r2SCAN meta-GGA predicts that Ni-for-Co substitution at the Σ5 (310)[001] STGB of fluorite CoSi₂ (most stable site, solute coverage of 1 atom per 0.89 nm²) has a shortest Ni–Si interatomic distance involving the solute of 2.33 Å, a shortest Ni–Co interatomic distance involving the solute of 2.51 Å, a Bader charge on the Ni solute atom of -0.19 e and a V_Voronoi of the Ni solute of 12.8 Å^3.